Simulation summary

Task: estimate the PBEsol ΔSCF on r2SCAN+rVV10 geometries result for a C atom (in C6H18N3Sn; bonded to 3 H and N; one of 6 alike) of the adsorbed product of the step O-H* + Sn(NMe2)4 → O-Sn(NMe2)3* + HNMe2 on ZnO(0001) (wurtzite, hydroxylated, 5.6 bridging OH/nm²) (coverage = 0.92/nm2) (remark: not checked against measurements; the slab has an unscreened polarization field; the product may have lower forms).
Answer: C 1s binding energy shift with respect to C bound to 3 H and one N in gas-phase TDMASn -1.99 eV

Task: estimate the r2SCAN+rVV10//rev-vdW-DF2 result for Al(C₂H₅) on Al/Sc-terminated Al₃Sc(111) with 13.8 preadsorbed Al atoms/nm² (1.16 nm² of surface per periodic cell) (remark: the same calculation in rev-vdW-DF2 missed its lab check on clean surfaces).
Answer: formation energy w.r.t. Al(s) + CH₄(g) + H₂(g) 1.24 eV and change in adsorbate binding energy from the clean surface (positive = weakened, negative = strengthened) 0.39 eV

Task: estimate the PBEsol result for the band of the O-H stretch of OH bonded to two Al (the higher in wavenumber of 2 such; 2 modes per cell) at the reacting site before the step O-H* + MoOCl4 → O-MoOCl3* + HCl on hydroxylated α-Al2O3(0001), with 15.3 bridging OH per nm² (1.4 nm² cell) (remark: not checked against measurements).
Answer: IR band intensity per simulation cell (electric field along the surface normal) 24 km/mol

Task: estimate the ωB97M-V//ωB97X-D3(BJ) result for gaseous CuCp(py) (name: (cyclopentadienyl)(pyridine)copper).
Answer: E(cation//cation) − E(cation//neutral) -0.10 eV and anion relaxation energy (E_relaxed − E_neutral geometry) -0.23 eV

Q: What does rev-vdW-DF2//r2SCAN+rVV10 give for the reaction MoCl5 → MoCl4* + Cl* at a full inhibitor layer of butylphosphonic acid (bound by BuPO3H2 → PC4H10O3* + ½ H2; 5.9 per nm²), less one molecule per cell, on clean Mo(110) (cell footprint 1.54 nm²) (remark: not checked against measurements; an unconfirmed saddle; the inhibitors move aside, over an unknown barrier; the reference layer relaxed to a lower form)?
A: The apparent activation energy relative to the separated reactants is -0.43 eV.

Task: estimate the r2SCAN+rVV10 result for the point defect K_{Ge} in rhombohedral GeTe.
Answer: QTAIM charge of the K atom with the defect in the -1 charge state 0.73 e

Q: What does HISS give for an O vacancy with added H near the interface of orthorhombic Hf0.5Zr0.5O2(100) on amorphous SiO2 (0.7 Å from interface 1, on the orthorhombic Hf₀.₅Zr₀.₅O₂ side) (remark: one site in one model; the passivant doesn't stay bonded at the defect; includes a wider rearrangement of the stack; its depth differs with its charge; not checked against measurements)?
A: The passivation reaction energy (negative if exothermic) exchanging atoms with H2 molecules (Fermi level at mid-gap of orthorhombic Hf0.5Zr0.5O2) is -1.38 eV.

Q: What does ωB97M-V/C-PCM//B3LYP-D4 give for the Si-O bond-breaking step in wet etching of Hf silicate by aqueous HF₂⁻ (cluster model Si(OH)₃-OHf(OH)₃) (microsolvated by 3 extra waters, 1 mol/L etchant, associative route) (remark: this method missed its lab check; the change with temperature is unreliable; the metal has fewer neighbors than in many solids, so may react far more easily than its film; the metal may hold too few waters; forms with a further bridge, which can be much lower, were left out)?
A: The log10 of the Eyring rate constant per bond (s⁻¹) at 80 °C and 1 M etchant is 5.9.

Task: estimate the r2SCAN result for O-site N in amorphous Ga-Zn mixed oxide ([Ga]:[Zn] = 1:2) (charge +1, as N bonded to an O, with O bonded to Ga at 1.91 Å, Ga at 1.92 Å, and N bonded to Ga at 1.95 Å, Zn at 1.96 Å, Zn at 1.97 Å) (remark: a learned potential made the glass).
Answer: d(O–N) 1.543 Å, highest defect-mode frequency in the harmonic, fixed-host approximation 733 cm^-1, Bader partial charge on that oxygen -0.92 e and Bader partial charge on that nitrogen -0.88 e

Q: What does HSE06 on r2SCAN+rVV10 geometries give for W in place of Nb at the 180° domain wall on (11-20) in R3c LiNbO3 (the Y wall, charge +1, defect at (0, 0, 0) of the non-polar parent's rhombohedral cell, one defect per 82 Å² of wall) (remark: not checked against measurements)?
A: The E_b of the pristine domain wall (same wall area) is 0.219 eV.

Q: What does r2SCAN with semicore states give for an O atom (bonded to 3 In and 1 Zn at 1.96 to 2.27 Å) in amorphous indium gallium zinc oxide with an atomic ratio of In:Ga:Zn = 2:1:1 (defect-free, melt-quenched sample 7) (remark: such values missed their lab check; a learned potential made the glass)?
A: The ¹⁷O NMR quadrupolar coupling parameter C_Q is 2.10 MHz.

Task: estimate the a mean-field microkinetic model on optB88-vdW//rev-vdW-DF2 (worse than guessing on published processes) result for thermal ALD of NiSi on Ni/Si-terminated NiSi(111) from Ni(dmap)2, then Si3H8 (doses: 10 Pa for 2 s then 100 Pa for 10 s, with 5 s purges, dmap: 1-dimethylamino-2-propoxide) (remark: this model missed its lab check; the precursor already loosens a ligand as it lands; the model has no sink for the precursor's carbon, so any that stays limits growth; saturation is unsure, as dense layers rebuild the surface; no growth of NiSi, with solid SiO2 favoured; that may be false, as this functional puts deposition too far uphill).
Answer: net growth per cycle (GPC) of Ni at 100 °C 0.00 atoms/nm², net growth per cycle (GPC) of Si at 100 °C 0.00 atoms/nm², net growth per cycle (GPC) of Ni at 300 °C 0.00 atoms/nm², net growth per cycle (GPC) of Si at 300 °C 0.00 atoms/nm², net growth per cycle (GPC) of Ni at 400 °C 0.00 atoms/nm² and net growth per cycle (GPC) of Si at 400 °C 0.00 atoms/nm²